DFT results

HfO2, recoiling O atom, monoclinic baddeleyite structure, axes a < b < c, β = 99°, bonded to 4 Hf, 192-atom cell at 0 K, kicked about 3° off [-100], 43° from pointing at a bonded neighbour, on a line that passes 1.2 Å from the O atom 2.2 Å ahead, one trajectory after a recoil of 20.6 eV | r2SCAN molecular dynamics | number of surviving Hf vacancies: 0.00 | number of surviving O vacancies: 1 | total number of atoms left in interstitial, off-lattice or antisite positions: 2 | N_repl (same-species replacements): 0.00 | final displacement of the primary knock-on atom: 3.7 Å